Simulation summary

Task: estimate the transition-state theory on optB88-vdW//r²SCAN+rVV10 result for the reaction O-H* + ZrCp(NMe2)3 → O-Zr(C5H5)(NMe2)2* + HNMe2 (with further changes of bonds; ZrCp(NMe2)3 = (cyclopentadienyl)tris(dimethylamido)zirconium) on amorphous SiO2 surface bearing 4.1 OH groups per nm² (1.45 nm² supercell, gas pressure 10 Pa) (remark: r2SCAN+rVV10 missed its lab check on sticking probabilities; an upper limit; no saddle was found; one patch of a glass that a learned potential made; the slab has a lower form).
Answer: log10 of the reaction probability at 250 °C 0.0

Q: What does transition-state theory with Eckart tunneling on ωB97M-V//ωB97X-D3(BJ) give for the protonolysis reaction GaF3(g) + HCl(g) → GaClF2(g) + HF(g) (remark: this method missed its lab check on rates; overstated, as the saddle lies below the reactants)?
A: The log10 P_rxn (per collision, T = 100 °C, high-pressure limit) is -0.1, the log10 P_rxn (per collision, T = 200 °C, high-pressure limit) is -0.4, the log10 P_rxn (per collision, T = 300 °C, high-pressure limit) is -0.8 and the log10 P_rxn (per collision, T = 400 °C, high-pressure limit) is -1.2.

Task: estimate the transition-state theory on rev-vdW-DF2//r²SCAN+rVV10 result for the reaction BuSH → SBu* + H* (by S-H scission; BuSH = butanethiol) on bare (10-10) face of ruthenium (0.92 nm² supercell, gas pressure 10 Pa) (remark: this method missed its lab check on sticking probabilities; an upper limit; its electronic state is in doubt; no saddle was found; r2SCAN+rVV10's magnetism here may be an artefact).
Answer: log10 of the reaction probability at 250 °C 0.0

Task: estimate the transition-state theory on ωB97M-V//r²SCAN+rVV10 result for the reaction N-H* + SiH2I2 → N-SiH2I* + HI on NH2/NH-terminated amorphous Si3N4 (4.3 NH2/nm², 4.3 NH/nm²) (1.16 nm² supercell, gas pressure 10 Pa) (remark: r2SCAN+rVV10 missed its lab check on sticking probabilities; its edge-sharing tetrahedra may be unusually reactive; one patch of a glass that a learned potential made; the slab has a lower form).
Answer: log10 of the reaction probability at 250 °C -1.3

Q: What does transition-state theory with Eckart tunneling on ωB97M-V//ωB97X-D3(BJ) give for the protonolysis reaction SiHCl3(g) + CH3OH(g) → SiCl3OCH3(g) + H2(g) (remark: this method missed its lab check on rates)?
A: The log10 P_rxn (per collision, T = 100 °C, high-pressure limit) is -20.7, the log10 P_rxn (per collision, T = 200 °C, high-pressure limit) is -17.6, the log10 P_rxn (per collision, T = 300 °C, high-pressure limit) is -15.4 and the log10 P_rxn (per collision, T = 400 °C, high-pressure limit) is -13.9.

Q: What does transition-state theory with Eckart tunneling on ωB97M-V//ωB97X-D3(BJ) give for the gas-phase reaction CoCp(CO) + SiH3NHSiH3 → CoH(N(SiH3)2)Cp(CO) (second reactant: a molecular model of an imide bridge; surface modeled: silicon nitride) (remark: not checked against measurements; needs a change of spin, so may be far slower)?
A: The log10(k∞/k_coll) at 100 °C on the singlet surface is -18.9, the log10(k∞/k_coll) at 200 °C on the singlet surface is -16.5, the log10(k∞/k_coll) at 300 °C on the singlet surface is -14.9 and the log10(k∞/k_coll) at 400 °C on the singlet surface is -13.8.

Q: What does transition-state theory with Eckart tunneling on ωB97M-V//ωB97X-D3(BJ) give for the homogeneous gas reaction in which MoOCl3 and BH3 swap ligands to yield MoH(O)Cl2 and BH2Cl (remark: not checked against measurements; in ωB97M-V at 300 °C it's limited by collisions, so only an upper bound; overstated, as the saddle lies below the reactants)?
A: The log10 P_rxn (per collision, T = 100 °C, high-pressure limit) is 0.0, the log10 P_rxn (per collision, T = 200 °C, high-pressure limit) is 0.0, the log10 P_rxn (per collision, T = 300 °C, high-pressure limit) is -0.3 and the log10 P_rxn (per collision, T = 400 °C, high-pressure limit) is -0.8.

Q: What does transition-state theory with Eckart tunneling on ωB97M-V//ωB97X-D3(BJ) give for the gas-phase reaction Mo(CO)5 + Si(OH)(OSiH3)3 → MoH(OSi(OSiH3)3)(CO)5 (second reactant: a molecular model of a lone silanol; surface modeled: silica) (remark: not checked against measurements)?
A: The log10 P_rxn (per collision, T = 100 °C, high-pressure limit) is -15.3, the log10 P_rxn (per collision, T = 200 °C, high-pressure limit) is -13.6, the log10 P_rxn (per collision, T = 300 °C, high-pressure limit) is -12.5 and the log10 P_rxn (per collision, T = 400 °C, high-pressure limit) is -11.7.

Q: What does transition-state theory on HSE06-D3(BJ)//r²SCAN+rVV10 give for the reaction [C6H6N]* + Mo(C6H6)2 → [C6H6N]Mo(C6H6)* + C6H6 at a full inhibitor layer of aniline (bound by aniline + OH* → C6H6N* + H2O; 4.5 per nm²), less one molecule per cell, on amorphous Al2O3 surface bearing 7.2 OH groups per nm² (1.11 nm² supercell, gas pressure 10 Pa) (remark: not checked against measurements; a structure isn't fully relaxed; from a constrained structure, not a true saddle; one patch of a glass that a learned potential made; the slab has a lower form; the true top may be higher; with estimated vibrations)?
A: The log10 of the reaction probability at 250 °C is -22.6.

Q: What does transition-state theory with Eckart tunneling on ωB97M-V//ωB97X-D3(BJ) give for the gas-phase addition WOF4 + SiH4 → WH(SiH3O)F4 (remark: not checked against measurements; may be far slower at low pressure)?
A: The log10 P_rxn (per collision, T = 100 °C, high-pressure limit) is -19.0, the log10 P_rxn (per collision, T = 200 °C, high-pressure limit) is -15.8, the log10 P_rxn (per collision, T = 300 °C, high-pressure limit) is -13.6 and the log10 P_rxn (per collision, T = 400 °C, high-pressure limit) is -12.1.

Task: estimate the transition-state theory with Eckart tunneling on ωB97M-V//ωB97X-D3(BJ) result for the gas-phase protolysis Rh(Me-amd)(CO)2 + CH3OH → Rh(CH3O)(CO)2 + HMe-amd (HMe-amd: N,N'-dimethylacetamidine, Me-amd: N,N'-dimethylacetamidinate) (remark: this method missed its lab check on rates; in ωB97M-V at 300 °C it's limited by the products' separation, so only an upper bound).
Answer: log10 P_rxn (per collision, T = 100 °C, high-pressure limit) -15.8, log10 P_rxn (per collision, T = 200 °C, high-pressure limit) -12.0, log10 P_rxn (per collision, T = 300 °C, high-pressure limit) -9.6 and log10 P_rxn (per collision, T = 400 °C, high-pressure limit) -8.0

Task: estimate the transition-state theory with Eckart tunneling on ωB97M-V//ωB97X-D3(BJ) result for the reaction of MoO2Br2 with SiHCl3 to form MoO2(SiCl3)Br and HBr in the gas phase (remark: not checked against measurements).
Answer: log10 P_rxn (per collision, T = 100 °C, high-pressure limit) -29.5, log10 P_rxn (per collision, T = 200 °C, high-pressure limit) -24.3, log10 P_rxn (per collision, T = 300 °C, high-pressure limit) -20.9 and log10 P_rxn (per collision, T = 400 °C, high-pressure limit) -18.5

Task: estimate the transition-state theory on rev-vdW-DF2//r²SCAN+rVV10 result for the reaction PhSH → SPh* + H* (by S-H scission; PhSH = benzenethiol) on bare Mo(110) (1.12 nm² cell, gas at 10 Pa) (remark: this method missed its lab check on sticking probabilities; an upper limit; no saddle was found).
Answer: log10 of the reaction probability at 250 °C 0.0

Q: What does transition-state theory on optB88-vdW//r²SCAN+rVV10 give for the reaction [C4H9O3P]H* + MoCl5 → [C4H9O3P]MoCl4* + HCl at a full inhibitor layer of butylphosphonic acid (bound by BuPO3H2 + OH* → PC4H10O3* + H2O; 5.6 per nm²) on Cu2O(100) with 5.6×10¹⁴ cm⁻² bridging OH (copper native oxide model) (1.43 nm² supercell, gas pressure 10 Pa) (remark: not checked against measurements; from a constrained structure, not a true saddle; with estimated vibrations)?
A: The log10 of the reaction probability at 400 °C is -35.7.

Q: What does transition-state theory with Eckart tunneling on ωB97M-V//ωB97X-D3(BJ) give for the gas-phase reaction Si(CH3)3(N(CH3)2) + Si(CH3)(OSiH3)3 → Si(CH3)4 + Si(OSiH3)3(N(CH3)2) (second reactant: a molecular model of a methyl; surface modeled: a low-k organosilicate) (remark: not checked against measurements)?
A: The log10 P_rxn (per collision, T = 100 °C, high-pressure limit) is -39.9, the log10 P_rxn (per collision, T = 200 °C, high-pressure limit) is -33.4, the log10 P_rxn (per collision, T = 300 °C, high-pressure limit) is -29.1 and the log10 P_rxn (per collision, T = 400 °C, high-pressure limit) is -26.0.

Task: estimate the transition-state theory on r²SCAN+rVV10 result for the reaction Ru(EtCp)(NC4H4) → C11H12NRu* + H* (by C-H scission; Ru(EtCp)(NC4H4) = (ethylcyclopentadienyl)(pyrrolyl)ruthenium) on bare C54 TiSi2(001) surface (1.57 nm² supercell, gas pressure 10 Pa) (remark: this method missed its lab check on sticking probabilities; the slab has a lower form).
Answer: log10 of the reaction probability at 250 °C 0.0

Task: estimate the transition-state theory with Eckart tunneling on ωB97M-V//ωB97X-D3(BJ) result for the reaction of TiI4 with SiH4 to form Ti(SiH3)I3 and HI in the gas phase (remark: not checked against measurements).
Answer: log10 P_rxn (per collision, T = 100 °C, high-pressure limit) -28.3, log10 P_rxn (per collision, T = 200 °C, high-pressure limit) -22.8, log10 P_rxn (per collision, T = 300 °C, high-pressure limit) -19.2 and log10 P_rxn (per collision, T = 400 °C, high-pressure limit) -16.7

Task: estimate the transition-state theory with Eckart tunneling on ωB97M-V//ωB97X-D3(BJ) result for the gas-phase reaction HfCpCl3 + Si(OH)2(OSiH3)2 → Hf(OSi(OH)(OSiH3)2)CpCl2 + HCl (second reactant: a molecular model of a geminal silanol; surface modeled: silica) (remark: not checked against measurements; overstated, as the saddle lies below the reactants).
Answer: log10 P_rxn (per collision, T = 100 °C, high-pressure limit) -7.3, log10 P_rxn (per collision, T = 200 °C, high-pressure limit) -7.6, log10 P_rxn (per collision, T = 300 °C, high-pressure limit) -7.7 and log10 P_rxn (per collision, T = 400 °C, high-pressure limit) -7.7

Task: estimate the transition-state theory on r²SCAN+rVV10 result for the reaction Mo(C6H6)2 → C12H11Mo* + H* (by C-H scission, on the surface's metal atoms) at a full inhibitor layer of butanethiol (bound by BuSH → C4H9S* + ½ H2; 5.6 per nm²), less one molecule per cell, on bare (100) face of TiN (1.78 nm² supercell, gas pressure 10 Pa) (remark: not checked against measurements; a structure isn't fully relaxed; no saddle was found; the inhibitors move aside, over an unknown barrier; the products lie above the transition state; the reference layer relaxed to a lower form; with estimated vibrations).
Answer: log10 of the reaction probability at 250 °C -32.1

Q: What does transition-state theory with Eckart tunneling on ωB97M-V//ωB97X-D3(BJ) give for the homogeneous gas reaction in which SiH3N(CH3)2 and SiCl4 swap ligands to yield SiH2ClN(CH3)2 and SiHCl3 (remark: not checked against measurements)?
A: The log10 P_rxn (per collision, T = 100 °C, high-pressure limit) is -25.7, the log10 P_rxn (per collision, T = 200 °C, high-pressure limit) is -21.5, the log10 P_rxn (per collision, T = 300 °C, high-pressure limit) is -18.8 and the log10 P_rxn (per collision, T = 400 °C, high-pressure limit) is -16.9.

Q: What does transition-state theory with Eckart tunneling on ωB97M-V//ωB97X-D3(BJ) give for the gas-phase reaction MoOF4 + HOSiH2OSiH2OH → Mo(OSiH2OSiH2OH)(OH)F4 (path: proton relay through the neighboring OH; second reactant: a molecular model of a pair of neighbouring silanols; surface modeled: silica) (remark: not checked against measurements; the direct proton transfer may be lower)?
A: The log10 P_rxn (per collision, T = 100 °C, high-pressure limit) is -14.8, the log10 P_rxn (per collision, T = 200 °C, high-pressure limit) is -13.2, the log10 P_rxn (per collision, T = 300 °C, high-pressure limit) is -12.2 and the log10 P_rxn (per collision, T = 400 °C, high-pressure limit) is -11.4.

Q: What does transition-state theory with Eckart tunneling on ωB97M-V//ωB97X-D3(BJ) give for the homogeneous gas reaction in which RhCl(PF3)2 and SiH2Cl2 swap ligands to yield RhH(PF3)2 and SiHCl3 (remark: not checked against measurements; overstated, as the saddle lies below the reactants)?
A: The log10 P_rxn (per collision, T = 100 °C, high-pressure limit) is -0.2, the log10 P_rxn (per collision, T = 200 °C, high-pressure limit) is -1.1, the log10 P_rxn (per collision, T = 300 °C, high-pressure limit) is -2.0 and the log10 P_rxn (per collision, T = 400 °C, high-pressure limit) is -2.7.

Task: estimate the transition-state theory with Eckart tunneling on ωB97M-V//ωB97X-D3(BJ) (ωB97X-V for some structures) result for the gas-phase reaction MoCl5 + cyclo[CH2SiH2CH2SiH2] → Mo(CH2SiH2CH2SiH2Cl)Cl4 (second reactant: a molecular model of a carbosilane ring of two Si; surface modeled: a low-k organosilicate) (remark: not checked against measurements).
Answer: log10 P_rxn (per collision, T = 100 °C, high-pressure limit) -16.9, log10 P_rxn (per collision, T = 200 °C, high-pressure limit) -14.6, log10 P_rxn (per collision, T = 300 °C, high-pressure limit) -13.1 and log10 P_rxn (per collision, T = 400 °C, high-pressure limit) -12.0

Task: estimate the transition-state theory on optB88-vdW//r²SCAN+rVV10 result for the reaction O-H* + MoCl5 → O-MoCl4* + HCl at a full inhibitor layer of ethanol (bound by EtOH + OH* → C2H5O* + H2O; 5.9 per nm²), less one molecule per cell, on amorphous HfO2 surface bearing 6.7 OH groups per nm² (1.19 nm² supercell, gas pressure 10 Pa) (remark: not checked against measurements; from a constrained structure, not a true saddle; one patch of a glass that a learned potential made; with estimated vibrations).
Answer: log10 of the reaction probability at 400 °C -3.7

Task: estimate the transition-state theory with Eckart tunneling on ωB97M-V//ωB97X-D3(BJ) result for the gas-phase abstraction Ir(acac)(CO)2 + Cl → Ir(CH3C(O)CHC(CH2)O)(CO)2 + HCl (acac: acetylacetonate) (remark: not checked against measurements; the pair may be trapped as a complex).
Answer: log10 P_rxn (per collision, T = 100 °C, high-pressure limit) -2.0, log10 P_rxn (per collision, T = 200 °C, high-pressure limit) -2.1, log10 P_rxn (per collision, T = 300 °C, high-pressure limit) -2.1 and log10 P_rxn (per collision, T = 400 °C, high-pressure limit) -2.1

Task: estimate the transition-state theory with Eckart tunneling on ωB97M-V//ωB97X-D3(BJ) (ωB97X-V for some structures) result for the protonolysis reaction WF6(g) + HCOOH(g) → W(HCOO)F5(g) + HF(g) (remark: this method missed its lab check on rates).
Answer: log10 P_rxn (per collision, T = 100 °C, high-pressure limit) -13.4, log10 P_rxn (per collision, T = 200 °C, high-pressure limit) -11.6, log10 P_rxn (per collision, T = 300 °C, high-pressure limit) -10.4 and log10 P_rxn (per collision, T = 400 °C, high-pressure limit) -9.5

Q: What does transition-state theory on HSE06-D3(BJ)//r²SCAN+rVV10 give for the reaction O-H* + Ru(EtCp)2 → O-Ru(EtCp)* + EtCpH (Ru(EtCp)2 = bis(ethylcyclopentadienyl)ruthenium) at a full inhibitor layer of acetylacetone (enol) (bound by Hacac + OH* → C5H7O2* + H2O; 3.1 per nm²) on amorphous Ta2O5 surface bearing 4.7 OH groups per nm² (1.27 nm² supercell, gas pressure 10 Pa) (remark: not checked against measurements; no saddle was found; one patch of a glass that a learned potential made; the products lie above the transition state; the slab has a lower form; with estimated vibrations)?
A: The log10 of the reaction probability at 250 °C is -19.0.

Task: estimate the transition-state theory with Eckart tunneling on ωB97M-V//ωB97X-D3(BJ) result for the homogeneous gas reaction in which InCl3 and Al(C2H5)3 swap ligands to yield In(C2H5)Cl2 and Al(C2H5)2Cl (remark: not checked against measurements; in ωB97M-V at 300 °C it's limited by collisions, so only an upper bound; part of the path wasn't followed, so the barrier may be higher; overstated, as the saddle lies below the reactants).
Answer: log10 P_rxn (per collision, T = 100 °C, high-pressure limit) 0.0, log10 P_rxn (per collision, T = 200 °C, high-pressure limit) 0.0, log10 P_rxn (per collision, T = 300 °C, high-pressure limit) 0.0 and log10 P_rxn (per collision, T = 400 °C, high-pressure limit) 0.0

Task: estimate the transition-state theory with Eckart tunneling on ωB97M-V//ωB97X-D3(BJ) result for the gas-phase reaction Hf(CH3)2Cp2 + cyclo[NHSiH2NHSiH2] → Hf(cyclo[NSiH2NHSiH2])(CH3)2Cp + CpH (second reactant: a molecular model of a silazane ring of two Si; surface modeled: silicon nitride) (remark: not checked against measurements; a structure keeps a stray imaginary mode).
Answer: log10 P_rxn (per collision, T = 100 °C, high-pressure limit) -23.1, log10 P_rxn (per collision, T = 200 °C, high-pressure limit) -19.6, log10 P_rxn (per collision, T = 300 °C, high-pressure limit) -17.2 and log10 P_rxn (per collision, T = 400 °C, high-pressure limit) -15.6

Task: estimate the transition-state theory with Eckart tunneling on ωB97M-V//ωB97X-D3(BJ) result for the gas-phase silylation Cu(iPr-amd) + SiH4 → Cu(SiH3) + HiPr-amd (HiPr-amd: N,N'-diisopropylacetamidine, iPr-amd: N,N'-diisopropylacetamidinate) (remark: not checked against measurements; the pair may be trapped as a complex).
Answer: log10 P_rxn (per collision, T = 100 °C, high-pressure limit) -4.8, log10 P_rxn (per collision, T = 200 °C, high-pressure limit) -4.7, log10 P_rxn (per collision, T = 300 °C, high-pressure limit) -4.7 and log10 P_rxn (per collision, T = 400 °C, high-pressure limit) -4.6

Q: What does transition-state theory with Eckart tunneling on ωB97M-V//ωB97X-D3(BJ) give for the gas-phase reaction Hf(N(CH3)2)4 + cyclo[NHSiH2NHSiH2] → Hf(NHSiH2NHSiH2N(CH3)2)(N(CH3)2)3 (second reactant: a molecular model of a silazane ring of two Si; surface modeled: silicon nitride) (remark: not checked against measurements; a structure keeps a stray imaginary mode; overstated, as the saddle lies below the reactants)?
A: The log10 P_rxn (per collision, T = 100 °C, high-pressure limit) is 0.0, the log10 P_rxn (per collision, T = 200 °C, high-pressure limit) is -0.2, the log10 P_rxn (per collision, T = 300 °C, high-pressure limit) is -1.0 and the log10 P_rxn (per collision, T = 400 °C, high-pressure limit) is -1.9.

Task: estimate the transition-state theory with Eckart tunneling on ωB97M-V//ωB97X-D3(BJ) result for the protonolysis reaction Rh(CH2CHCH2)(CO)2(g) + N2H4(g) → Rh(NH2NH)(CO)2(g) + CH3CHCH2(g) (remark: this method missed its lab check on rates).
Answer: log10 P_rxn (per collision, T = 100 °C, high-pressure limit) -16.3, log10 P_rxn (per collision, T = 200 °C, high-pressure limit) -14.0, log10 P_rxn (per collision, T = 300 °C, high-pressure limit) -12.5 and log10 P_rxn (per collision, T = 400 °C, high-pressure limit) -11.4